bilayer of a-HfO2 on top of a-In2O3, O vacancy with added NH (charge 0; 1.0 Å into the amorphous In2O3 from the interface; nearest its centre are H at 0.5 Å, N at 0.5 Å and In at 2.3 Å) in a stack
functional: PBEsol on HSE06 geometries
remark: atoms' shifts narrowly missed their lab check; one small model of the interface
initial-state In 3d binding-energy shift caused by the defect (one atom 3.4 Å from the defect's centre): 0.02 eV
initial-state O 1s binding-energy shift caused by the defect (one atom 3.4 Å from the defect's centre): -0.12 eV
initial-state O 1s binding-energy shift caused by the defect (mean over 2 atoms 3.5 Å from the defect's centre): -0.03 eV
initial-state In 3d binding-energy shift caused by the defect (one atom 3.6 Å from the defect's centre): 0.05 eV
initial-state O 1s binding-energy shift caused by the defect (one atom 3.6 Å from the defect's centre): 0.01 eV
initial-state In 3d binding-energy shift caused by the defect (mean over 2 atoms 3.8 Å from the defect's centre): 0.01 eV

bilayer of a-Al2O3 on top of a-InGaZnO4, O vacancy (charge 0; 2.0 Å into the amorphous Al2O3 from the interface; nearest its centre are In at 1.3 Å, Al at 1.9 Å and O at 2.8 Å) in a stack
functional: PBEsol on HSE06 geometries
remark: atoms' shifts narrowly missed their lab check; one small model of the interface; includes a wider rearrangement of the stack
initial-state In 3d binding-energy shift caused by the defect (one atom 1.3 Å from the defect's centre): 0.29 eV
initial-state Al 2p binding-energy shift caused by the defect (one atom 1.9 Å from the defect's centre): 0.67 eV
initial-state O 1s binding-energy shift caused by the defect (mean over 2 atoms 2.8 Å from the defect's centre, the 3rd highest in value of 3 sorts there): 0.21 eV
initial-state O 1s binding-energy shift caused by the defect (one atom 2.8 Å from the defect's centre, the 2nd highest in value of 3 sorts there): 0.41 eV
initial-state O 1s binding-energy shift caused by the defect (one atom 2.8 Å from the defect's centre, the highest in value of 3 sorts there): 0.48 eV
initial-state O 1s binding-energy shift caused by the defect (one atom 2.9 Å from the defect's centre): 0.38 eV